[HSE06] orthorhombic Hg3S2Se (space group Cmc21, orthorhombic), fixed Cd3S2Se cell: computed smallest direct gap = 0.321 eV